Computed values

[DFT (r2SCAN)] Ba3CdPu2O9 (P-3m1): E above hull = 12 meV per atom
[GW (G0W0 from HSE06)] monoclinic CdCu₂GeTe₃S (Cm): calculated minimum vertical gap between the valence and conduction bands = 1.04 eV, calculated Eg (with SOC) = 0.97 eV, calculated minimum direct band gap with spin-orbit coupling = 0.99 eV
[DFT (r2SCAN)] rhombohedral OsCa₃Na₃O₈ (R3̄m), 189Os Mössbauer parameters: Os Mössbauer quadrupole coupling constant e²qQ = -19.42 mm/s, Vzz(Os) = -27.3 ×10²¹ V/m², η of the EFG at Os = 0.00
[r2SCAN+rVV10] orthorhombic AuClF₂ (Pnna), 197Au Mössbauer parameters: nuclear quadrupole splitting of Au = -1.17 mm/s, Vzz(Au) = -11.0 ×10²¹ V/m², η of the EFG at Au = 0.03
[DFT (r2SCAN)] rhombohedral Cu₂IrBa (R3m): magnitude of the Ir quadrupole coupling constant = 502 MHz, highest ν_NQR(Ir) = 251 MHz
[r2SCAN+rVV10] monoclinic IrCa₂Sb₂ (C2/m), 193Ir Mössbauer parameters: nuclear quadrupole splitting of Ir = 1.85 mm/s, Vzz(Ir) = 11.9 ×10²¹ V/m², η of the EFG at Ir = 0.20
[r2SCAN+rVV10] monoclinic IrHgBr₆ (C2/m): magnitude of the Ir quadrupole coupling constant = 233 MHz, highest ν_NQR(Ir) = 124 MHz
[DFT (r2SCAN)] monoclinic yttrium niobate (P2/c): conduction-band polaron mass = 5.1 m_0, polaronic hole mass = 4.9 m_0
[B3LYP] hcp dysprosium (P6₃/mmc) (remark: 4f moments left out): spin moment at the Dy site = 0.35 Bohr magnetons [experiment: ordered moment = 9.5 μB (for Dy, same in ferromagnetic and helical states, neutron diffraction)]
[DFT (r2SCAN)] triclinic HgSrAs₂O₇ (P1̄): Vzz(Hg) = 21.1 ×10²¹ V/m², η of the EFG at Hg = 0.57
[r2SCAN with HSE06 band edges] rutile (titania), iridium replacing titanium (remark: further charges may be stable): ε(3+/2+) − Ev = 0.68 eV, ε(+/0) − Ev = 1.61 eV, donor ionization energy (+/0) = 1.77 eV
[HSE06 with spin–orbit coupling] monoclinic NbYCa₂O₆ (P2₁/c), p-type transport: (PF/τ)_max (600 K) = 27 ×10¹⁰ W/(m K² s), (PF/τ)_max (900 K) = 28 ×10¹⁰ W/(m K² s)
[DFT (r2SCAN)] monoclinic TlAuCs (P2₁/c): magnitude of the Au quadrupole coupling constant = 228 MHz, highest ν_NQR(Au) = 127 MHz
[r2SCAN+rVV10] Tl(0001) coating on SrO-terminated SrTiO₃(001): vertical distance across the interface = 2.96 Å
[DFT (r2SCAN)] amorphous Si3N4, interstitial C, mean over sites (remark: the same calculation in HSE06 failed its lab check in oxides; a learned potential made the glass): ε(2+/+) − Ev = 0.42 eV, ε(+/0) − Ev = 0.73 eV, acceptor ionization energy (0/-) = 1.99 eV, ε(-/2-) − Ev = 1.81 eV, ε(2+/0) − Ev = 0.58 eV, ε(+/-) − Ev = 1.36 eV
[GW (G0W0 from r2SCAN)] tetragonal NbMgLaSrO₆ (I4̄): calculated energy band gap = 5.6 eV